First-principles data

We ran HSE06 on an O vacancy defect (Vac_{O}) in tetragonal bismuth oxyselenide (I4/mmm, no. 139) (remark: further charges may be stable) and found that its transition level ε(+/2+) measured from the VBM is 1.08 eV, its transition level ε(+/2+) measured down from the CBM is 0.00 eV, its transition level ε(0/+) measured from the VBM is 1.08 eV and its transition level ε(0/+) measured down from the CBM is 0.00 eV. We ran r2SCAN on a (110) slab of tetragonal Ti₅AlSb₂ (I4/mcm, no. 140) (Ti₂Sb₂ termination above 2 Ti) and found that its E_vac − EF is 3.97 eV.